First-principles data

Formula  Case  Method  Remark  Result
clean (110) surface of tungsten  reaction Hf(NEtMe)4 → C12H31HfN4* + H* (by C-H scission; Hf(NEtMe)4 = tetrakis(ethylmethylamido)hafnium) at a full inhibitor layer of acetylacetone (enol) (bound by Hacac → C5H7O2* + ½ H2; 2.7 per nm²), less one molecule per cell,, A = 1.48 nm² per cell  optB88-vdW//r²SCAN+rVV10  not checked against measurements; an unconfirmed saddle  transition-state energy relative to the separated reactants -0.45 eV; activation energy from the adsorbed state 0.78 eV; TS energy on the inhibited surface relative to that on the uninhibited surface, each at its best site 2.27 eV
amorphous SiO2 with 4.1 OH per 100 Å² of surface  reaction [C4H7O2]* + HfCp(NMe2)3 → NMe2* + [C4H7O2]Hf(C5H5)(NMe2)2 (HfCp(NMe2)3 = (cyclopentadienyl)tris(dimethylamido)hafnium) at a full inhibitor layer of butanoic acid (bound by nPrCOOH + OH* → C4H7O2* + H2O; 3.4 per nm²), A = 1.45 nm² per cell  HSE06-D3(BJ)//r²SCAN+rVV10  not checked against measurements; from a constrained structure, not a true saddle; one patch of a glass that a learned potential made; the slab has a lower form  transition-state energy relative to the separated reactants 1.45 eV; activation energy from the adsorbed state 2.35 eV
a-Si3N4 with an areal density of 4.3 per nm² for NH2 and 4.3 per nm² for NH  reaction N-H* + HfCp(NMe2)3 → N-Hf(C5H5)(NMe2)2* + HNMe2 (HfCp(NMe2)3 = (cyclopentadienyl)tris(dimethylamido)hafnium) at a full inhibitor layer of trichloro(propyl)silane (bound by Si(nPr)Cl3 + H* → SiC3H7Cl2* + HCl; 2.6 per nm²), less one molecule per cell,, A = 1.16 nm² per cell  optB88-vdW//r²SCAN+rVV10  not checked against measurements; its edge-sharing tetrahedra may be unusually reactive; one patch of a glass that a learned potential made; the slab has a lower form  transition-state energy relative to the separated reactants 0.84 eV; activation energy from the adsorbed state 1.82 eV; TS energy on the inhibited surface relative to that on the uninhibited surface, each at its best site 1.45 eV; reaction energy with the products still adsorbed, referenced to the separated reactants 0.85 eV; energy of the separated products relative to the separated reactants 0.42 eV
clean (111) surface of copper  reaction HfCp(NMe2)3 → C11H22HfN3* + H* (by C-H scission; HfCp(NMe2)3 = (cyclopentadienyl)tris(dimethylamido)hafnium) at a full inhibitor layer of methanethiol (bound by MeSH → CH3S* + ½ H2; 6.1 per nm²), less one molecule per cell,, A = 1.48 nm² per cell  rev-vdW-DF2//r²SCAN+rVV10  not checked against measurements; an unconfirmed saddle; the inhibitors move aside, over an unknown barrier  transition-state energy relative to the separated reactants 0.25 eV; activation energy from the adsorbed state 1.02 eV; TS energy on the inhibited surface relative to that on the uninhibited surface, each at its best site 0.60 eV
m-ZrO2(-111) hydroxylated with 4.5 bridging OH nm⁻²  reaction BuSH → SBu* + H* (by S-H scission; BuSH = butanethiol), A = 1.33 nm² per cell  r²SCAN+rVV10  this method missed its lab check on barriers  transition-state energy relative to the separated reactants -0.97 eV
amorphous HfO2 with 6.7 OH per 100 Å² of surface  reaction [C2H5O]* + Hf(NMe2)4 → NMe2* + [C2H5O]Hf(NMe2)3 (Hf(NMe2)4 = tetrakis(dimethylamido)hafnium) at a full inhibitor layer of ethanol (bound by EtOH + OH* → C2H5O* + H2O; 5.9 per nm²), less one molecule per cell,, A = 1.19 nm² per cell  optB88-vdW//r²SCAN+rVV10  not checked against measurements; a higher saddle may lie on the way; an unconfirmed saddle; one patch of a glass that a learned potential made  transition-state energy relative to the separated reactants 1.15 eV; activation energy from the adsorbed state 2.25 eV
fluorinated silica glass (SiOF) at 7 at.% F (simulated as Si36F8O68)  reaction Si-F + HF → Si-F + HF of one molecule with one Si-F bond, average of 3 typical bonds  rev-vdW-DF2 on r²SCAN+rVV10 geometries  barely checked against measurements; the glass is a bond-switching model; probably about 0.2 eV too low, to judge by coupled cluster on molecules  ETS (vs. free gas + empty glass) 1.14 eV; ETS − E(lowest state of the molecule beside the bond) 1.50 eV
amorphous Al2O3 with 7.2 OH per 100 Å² of surface  reaction OctPO3H2 → C8H18O3P* + H* (by O-H scission; OctPO3H2 = octylphosphonic acid), A = 2.22 nm² per cell  r²SCAN+rVV10  this method missed its lab check on barriers; one patch of a glass that a learned potential made; other bonds change too; the slab has a lower form  transition-state energy relative to the separated reactants -2.25 eV
organosilicate glass (SiCOH) with one methyl group to three Si (modelled as Si30C10O55H30)  reaction Si-CH3 + H2 → Si-H + CH4 of one molecule with one Si-CH3 bond, at one 1.84 Å bond picked as typical, with the attacked Si bonded to 3 O and 1 C, and the leaving C to 3 H and 1 Si at angles of 111°, 111° and 111° to the bond  PBE0-D3(BJ) on r²SCAN+rVV10 geometries  barely checked against measurements; the glass is a bond-switching model; other bonds change too; probably about 0.2 eV too low, to judge by coupled cluster on molecules  ETS (vs. free gas + empty glass) 2.94 eV; ETS − E(lowest state of the molecule beside the bond) 3.01 eV
a-SiOₓ (x = 1.75, Si40O70 model)  reaction Si-O + NH3 → Si-NH2 + H-O of one molecule with one Si-O bond, for cleavage of one representative 1.63 Å bond between the attacked Si, bound to 3 O and 1 Si, and the leaving O, bridging 2 Si at 144°  rev-vdW-DF2 on r²SCAN+rVV10 geometries  barely checked against measurements; the glass is a bond-switching model; probably about 0.2 eV too low, to judge by coupled cluster on molecules  ETS (vs. free gas + empty glass) 2.01 eV; ETS − E(lowest state of the molecule beside the bond) 2.50 eV
clean (110) surface of molybdenum  reaction Mo(NtBu)2(NMe2)2 → Mo(NtBu)(NMe2)2* + NtBu* (Mo(NtBu)2(NMe2)2 = bis(tert-butylimido)bis(dimethylamido)molybdenum) at a full inhibitor layer of butylphosphonic acid (bound by BuPO3H2 → PC4H10O3* + ½ H2; 5.9 per nm²), less one molecule per cell,, A = 1.54 nm² per cell  r²SCAN+rVV10  not checked against measurements; a structure isn't fully relaxed; a surface atom is drawn up, over an unknown barrier; from a constrained structure, not a true saddle; its electronic state is in doubt; the reference layer relaxed to a lower form  transition-state energy relative to the separated reactants 7.10 eV; activation energy from the adsorbed state 7.78 eV; TS energy on the inhibited surface relative to that on the uninhibited surface, each at its best site 11.93 eV
bare Ru(0001)  reaction C6H13S* + H2 → HexSH + H* at a full inhibitor layer of hexanethiol (bound by HexSH → C6H13S* + ½ H2; 5.7 per nm²), 1.57 nm² cell  rev-vdW-DF2//r²SCAN+rVV10  r2SCAN+rVV10 missed its lab check on layers' densities and losses; a higher saddle may lie on the way; a lower path may exist  transition-state energy relative to the separated reactants 1.00 eV; largest step barrier relative to a minimum on the path 0.90 eV
amorphous SiBCN containing 8 atomic percent hydrogen (modeled as Si28B24N54C8H10)  reaction Si-N + NH3 → Si-NH2 + H-N of one molecule with one Si-N bond, average of 3 typical bonds  r²SCAN on r²SCAN+rVV10 geometries  barely checked against measurements; the glass is a bond-switching model; this glass's gap and easiest reactions may be those of defects; probably about 0.2 eV too low, to judge by coupled cluster on molecules; many such bonds gave no path; at some sites the attacked bond doesn't fully break  ETS (vs. free gas + empty glass) 3.80 eV; ETS − E(lowest state of the molecule beside the bond) 2.70 eV
Si36N22C28H54 model of a-SiCN:H at 39 at% H  reaction Si-CH3 + HBr → Si-Br + CH4 of one molecule with one Si-CH3 bond, a single 1.87 Å bond, picked for its low TS energy, between the attacked Si (bound to 1 N, 3 C) and the leaving C (bound to 3 H, 1 Si, angles to the bond 111°, 111°, 112°)  rev-vdW-DF2 on r²SCAN+rVV10 geometries  barely checked against measurements; the glass is a bond-switching model; probably about 0.2 eV too low, to judge by coupled cluster on molecules; the highest of 2 saddles; a higher saddle may lie on the way  ETS (vs. free gas + empty glass) 0.43 eV; ETS − E(lowest state of the molecule beside the bond) 0.68 eV
a-SiN:H with 20 at.% H (Si44N62H26 model)  reaction Si-H + CH3OH → Si-OCH3 + H2 of one molecule with one Si-H bond, at one typical bond of length 1.47 Å, where the Si under attack is bound to H at 1.47 Å and three N at 1.70, 1.73 and 1.78 Å, and the departing H to 1 Si  rev-vdW-DF2 on r²SCAN+rVV10 geometries  barely checked against measurements; the glass is a bond-switching model; probably about 0.2 eV too low, to judge by coupled cluster on molecules  ETS (vs. free gas + empty glass) 2.06 eV; ETS − E(lowest state of the molecule beside the bond) 1.50 eV
clean TiN(100) surface  reaction Ru(EtCp)(dmpd) → Ru(EtCp)* + dmpd* (Ru(EtCp)(dmpd) = (2,4-dimethylpentadienyl)(ethylcyclopentadienyl)ruthenium) at a full inhibitor layer of trimethoxy(propyl)silane (bound by Si(nPr)(OMe)3 → SiC5H13O2* + CH3O*; 1.7 per nm²), A = 1.78 nm² per cell  optB88-vdW//r²SCAN+rVV10  not checked against measurements; a structure isn't fully relaxed; from a constrained structure, not a true saddle  transition-state energy relative to the separated reactants 4.30 eV; TS energy on the inhibited surface relative to that on the uninhibited surface, each at its best site 4.31 eV
clean (001) surface of C54-TiSi2  reaction HfCp2Me2 → Hf(C5H5)2Me* + Me* (with further changes of bonds; HfCp2Me2 = bis(cyclopentadienyl)dimethylhafnium), A = 1.57 nm² per cell  rev-vdW-DF2//r²SCAN+rVV10  r2SCAN+rVV10 missed its lab check on barriers; a lower path may exist; the slab has a lower form  transition-state energy relative to the separated reactants -0.76 eV
a-WO3 with 4.1 OH/nm² (W native oxide model)  reaction O-H* + MoCl5 → O-MoCl4* + HCl at a full inhibitor layer of butylphosphonic acid (bound by BuPO3H2 + OH* → PC4H10O3* + H2O; 1.4 per nm²), A = 1.46 nm² per cell  optB88-vdW//r²SCAN+rVV10  not checked against measurements; from a constrained structure, not a true saddle; one patch of a glass that a learned potential made; the products lie above the transition state  transition-state energy relative to the separated reactants -0.07 eV; TS energy on the inhibited surface relative to that on the uninhibited surface, each at its best site 0.31 eV
organosilicate glass (SiCOH) with two methyl groups to three Si (modelled as Si27C18O45H54)  reaction Si-O + H2S → Si-SH + H-O of one molecule with one Si-O bond, at one 1.62 Å bond picked as typical, with the attacked Si bonded to 3 O and 1 C, and the leaving O to 2 Si at an angle of 150° to the bond  rev-vdW-DF2 on r²SCAN+rVV10 geometries  barely checked against measurements; the glass is a bond-switching model; probably about 0.2 eV too low, to judge by coupled cluster on molecules  ETS (vs. free gas + empty glass) 1.79 eV; ETS − E(lowest state of the molecule beside the bond) 2.08 eV